Calculated properties

Task: estimate the r2SCAN meta-GGA result for Cu2BeGeSe4 in I-4.
Answer: r2SCAN-calculated ε$_{inf}$ 10.34